Computed values

When S incorporated on the P sublattice (SP) in Ga3PAs2 (space group P3m1, no. 156) (1 in 4) is calculated with PET-OMAD-S+D3(BJ) (machine-learned potential), the energy of substitution is -0.4 eV.
When Cl incorporated on the Se sublattice (ClSe) in CdI2-type hafnium diselenide (1 in 18) is calculated with PET-OMAD-S (machine-learned potential) (remark: doubtful: it includes the strain energy of another functional's geometry), the energy of substitution is -0.7 eV.